Task: estimate the HSE06 result for Mn on Hf's site in monoclinic HfO2 (P21/c) (charge -1, spin 2, about C1 symmetry, nucleus: Mn with 6 O at 1.88 to 2.26 Å, part of the defect and with the most spin) (remark: transition-metal guests' couplings missed their lab check; the orbital term is left out, and may be large).
Answer: principal ⁵⁵Mn hyperfine value (smallest in size) -72.6 MHz, principal ⁵⁵Mn hyperfine value (middle in size) -156 MHz, principal ⁵⁵Mn hyperfine value (largest in size) -173 MHz and core-polarization part of the isotropic ⁵⁵Mn hyperfine coupling -248 MHz